First-principles data

When B2 VFe is calculated with r²SCAN, the maximum on-site magnetic moment is 2.46 μB, the magnetisation μ_0M is 0.37 T and the unsigned degree of spin polarisation at E_F is 33 %. Measurements on VFe (Pm-3m) find an ordered moment of 0.9 μB (for Fe, ordered alloy, sublattice average, slight atomic disorder, neutron diffraction) and a saturation moment per atom of 0.49 μB (CuZn type, 0 K, ordered state).
When hexagonal ScHf₃Ti₅ (space group P6̄2m) is calculated with r²SCAN, the maximum on-site magnetic moment is 0.56 μB, the magnetisation μ_0M is 0.02 T and the unsigned degree of spin polarisation at E_F is 15 %.